compound; space group; theory; energy of formation [eV per atom]
YbMn2Sb2; P-3m1; vdW-DF2; -0.27